Formula	Case	Method	Shortest C-Co distance (adsorbate C, surface Co) [Å]	Shortest C-Al distance (adsorbate C, surface Al) [Å]	Shortest N-Al distance (adsorbate N, surface Al) [Å]	Shortest N-Co distance (adsorbate N, surface Co) [Å]	d_C–N of the adsorbed species [Å]
CN adsorbed on Al/Co-terminated CoAl(110) precovered with 3.3 I per nm²	0.91 nm² cell	rev-vdW-DF2	1.80	2.20	2.21	2.23	1.23